First-principles data

| Crystal | Symmetry | Theory | Remark | Formation energy referenced to the P4/mmm phases of Sr2AlNbO6 and Ba2AlNbO6 [meV atom⁻¹] |
|---|---|---|---|---|
| ordered Ba0.5Sr1.5AlNbO6 | I4mm | rSCAN | doubtful: it includes the strain energy of another functional's geometry | 2.764 |